formula & space group & case & method & result \\
\hline
ordered Sc0.25Ga0.25Al0.5N & P-42m, tetragonal & - & PBEsol0 & theoretical smallest direct gap 5.429 eV \\
PdAuAg6 & P4/mmm, tetragonal & - & EAM (force field) & bulk modulus 112 GPa \\
AuCl & - & freestanding sheet & PBE0@PBE & electron affinity 2.75 eV \\
SrSn2Si2 & P-3m1, trigonal & uniaxial [0001] strain of +1.5% & PET-OMAD-S (machine-learned potential) & volume 25.8 Å³ per atom \\
CdHgTe2 & P3m1 & -1% uniaxial strain along [11-20] & Stillinger-Weber (force field) & energy relative to the unstrained cell 0.502 meV/atom; uniaxial stress, positive in tension -0.482 GPa \\
PtZn2 & Fm-3m, cubic & - & rSCAN & formation energy -0.38 eV per atom \\
Sc3Al2InN6 & P31m, trigonal & - & rev-vdW-DF2 & formation energy -1.46 eV per atom \\
ordered CsSn2Cl2.5Br2.5 & Cm, monoclinic & +2.4% strain along [100], no Poisson relaxation & PBE & mean distance to the nearest neighbour 2.817 Å; shortest distance from Cs to its first shell of neighbours 3.711 Å; longest distance from Cs to its first shell of neighbours 3.956 Å \\